DFT results

With PBEsol, we obtain for Ca₂CuNiO₆ (calcium copper nickel oxide) (P4/mmm) a ρ of 4.762 g/cm³, a ⟨dNN⟩ of 2.010 Å, a unit cell dimension a of 3.720 Å, a cell length c of 7.520 Å and a mean Cu-site bond distance (CN = 6) of 1.876 Å. With r2SCAN, we obtain for Ca2Ir2O5 (Pbam) a ρ of 8.632 g/cm³, a ⟨dNN⟩ of 2.056 Å, a unit cell dimension a of 5.155 Å, a b-axis length of 10.35 Å, a cell length c of 3.928 Å and a mean Ir-site bond distance (CN = 5) of 2.042 Å. Calculations on LuBi₂FeO₆ (lutetium bismuth iron oxide) (R-3) (under 20 GPa) with PBEsol yield a ρ of 10.94 g/cm³, a ⟨dNN⟩ of 1.976 Å and a mean Lu-site bond distance (CN = 6) of 2.122 Å. With PBE, we obtain for fluorite titanium(IV) oxide a ρ of 4.724 g/cm³, a ⟨dNN⟩ of 2.089 Å, a unit cell dimension a of 4.824 Å and a mean Ti-site bond distance (CN = 8) of 2.089 Å. Experimentally, TiO2 (phase not stated) has a density of 4 g/cm³. Calculations on Cd₂SnSiO₆ (R3) with PBEsol yield a ρ of 6.647 g/cm³, a ⟨dNN⟩ of 1.922 Å, a unit cell dimension a of 5.228 Å, a cell length c of 14.80 Å and a mean Cd-site bond distance (CN = 6) of 2.343 Å. With PBE, we obtain for YFeNi₄Se₈ (yttrium iron nickel selenide) (F-43m) a ρ of 5.785 g/cm³, a ⟨dNN⟩ of 2.470 Å, a unit cell dimension a of 10.51 Å and a mean Se-site bond distance (CN = 4) of 2.498 Å. With PBE, we obtain for CuSn (P4/mmm) a ρ of 7.929 g/cm³, a ⟨dNN⟩ of 2.933 Å, a unit cell dimension a of 3.194 Å, a cell length c of 3.740 Å and a mean Sn-site bond distance (CN = 12) of 3.020 Å. Calculations on SnOS (P4/nmm) with PBE+D3(BJ) yield a ρ of 5.905 g/cm³, a ⟨dNN⟩ of 2.395 Å, a unit cell dimension a of 3.552 Å, a cell length c of 7.433 Å and a mean Sn-site bond distance (CN = 4) of 2.180 Å. Experimentally, SnOS (phase not stated) has a density of 5.31 g/cm³ (experimental, not X-ray). Calculations on CoPtPd₂Ni₄ intermetallic (P4mm) with r2SCAN yield a ρ of 11.71 g/cm³, a ⟨dNN⟩ of 2.489 Å, a unit cell dimension a of 3.754 Å, a cell length c of 7.062 Å and a mean Co-site bond distance (CN = 12) of 2.562 Å. With PBEsol, we obtain for L12 lanthanum tristannide (Pm-3m) (uniaxial strain ∥ [001]: +0.75%) a ρ of 7.741 g/cm³, a ⟨dNN⟩ of 3.337 Å, a shortest Sn–neighbor distance in the first coordination shell of 3.337 Å, a d_max from Sn to its first coordination shell of 3.354 Å and an avg. transverse strain εT of -0.251 %. Calculations on HfSnO₄ (hafnium tin oxide) (P2₁/m) with PBE yield a ρ of 8.414 g/cm³, a ⟨dNN⟩ of 2.062 Å, a unit cell dimension a of 5.490 Å, a b-axis length of 3.485 Å, a cell length c of 7.629 Å and a β (conventional cell) of 102.3 deg. Calculations on MgZnSSe (R3m) with PBEsol yield a ρ of 4.639 g/cm³, a ⟨dNN⟩ of 2.585 Å, a unit cell dimension a of 3.706 Å, a cell length c of 18.12 Å and a mean Zn-site bond distance (CN = 6) of 2.587 Å. With PBE, we obtain for CsCl-type AlNi a ρ of 5.873 g/cm³, a ⟨dNN⟩ of 2.506 Å, a unit cell dimension a of 2.893 Å and a mean Ni-site bond distance (CN = 8) of 2.506 Å. Experiment gives it a density of 5.9 g/cm³ (B2, approximate) and a = 2.887 Å (B2 (CsCl type), stoichiometric). With PBE, we obtain for Ga₄InAs₂Sb₃ (R3m) a ρ of 5.243 g/cm³, a ⟨dNN⟩ of 2.614 Å, a unit cell dimension a of 4.328 Å, a cell length c of 53.23 Å and a mean In-site bond distance (CN = 4) of 2.745 Å. Calculations on MnCoPtNi intermetallic (Pmmm) with PBEsol yield a ρ of 12.82 g/cm³, a ⟨dNN⟩ of 2.548 Å, a unit cell dimension a of 3.594 Å, a b-axis length of 3.614 Å, a cell length c of 3.666 Å and a mean Mn-site bond distance (CN = 12) of 2.563 Å. Calculations on La2Cu2Ag (P4/mbm) with PBE yield a ρ of 7.171 g/cm³, a ⟨dNN⟩ of 2.835 Å, a unit cell dimension a of 7.738 Å, a cell length c of 3.966 Å and a mean Ag-site bond distance (CN = 12) of 3.346 Å. Calculations on Sn₃Zn₂O₅ (tin zinc oxide) (R-3m) with PBE yield a ρ of 6.803 g/cm³, a ⟨dNN⟩ of 2.347 Å, a unit cell dimension a of 3.326 Å, a cell length c of 43.34 Å and a mean Sn-site bond distance (CN = 6) of 2.533 Å. With rVV10, we obtain for GeSc₂S₂Te₂ (R3m) a ρ of 4.350 g/cm³, a ⟨dNN⟩ of 2.696 Å, a unit cell dimension a of 3.953 Å, a cell length c of 40.78 Å and a mean Sc-site bond distance (CN = 6) of 2.859 Å. With PBE, we obtain for ordered CdS₀.₈Se₀.₂ (R3m) a ρ of 4.752 g/cm³, a ⟨dNN⟩ of 2.581 Å, a unit cell dimension a of 4.236 Å, a cell length c of 51.89 Å and a mean Cd-site bond distance (CN = 4) of 2.595 Å. With PBEsol, we obtain for face-centered tetragonal indium metal a ρ of 7.434 g/cm³, a ⟨dNN⟩ of 3.231 Å, a unit cell dimension a of 3.893 Å, a cell length c of 3.385 Å and a mean In-site bond distance (CN = 6) of 3.231 Å. As measured, In (I4/mmm) has a density of 7.31 g/cm³ (face-centred tetragonal, 293 K) and a = 3.252, c = 4.946 Å (tetragonal, 299 K). With PBE, we obtain for MgCdW₂O₆ (magnesium cadmium tungsten oxide) (R3) a ρ of 8.487 g/cm³, a ⟨dNN⟩ of 2.050 Å, a unit cell dimension a of 5.030 Å, a cell length c of 16.08 Å and a mean W-site bond distance (CN = 6) of 2.058 Å. Calculations on ZrAl8 (I4/mmm) with PBE yield a ρ of 3.304 g/cm³, a ⟨dNN⟩ of 2.850 Å, a unit cell dimension a of 8.762 Å, a cell length c of 4.021 Å and a mean Al-site bond distance (CN = 12) of 2.892 Å. With LDA, we obtain for Ca₂FeI₆ (calcium iron iodide) (Fm-3m) a ρ of 5.425 g/cm³, a ⟨dNN⟩ of 2.766 Å, a unit cell dimension a of 10.32 Å and a mean Ca-site bond distance (CN = 12) of 3.649 Å. With PBE, we obtain for Y₃ScCu₄ intermetallic (Im-3m) (+3% equibiaxial strain in (001)) a ρ of 5.629 g/cm³, a ⟨dNN⟩ of 3.006 Å, a shortest Y–neighbor distance in the first coordination shell of 3.006 Å, a d_max from Y to its first coordination shell of 3.006 Å and a lattice strain Δd/d0 of the (001) planes of -2.552 %.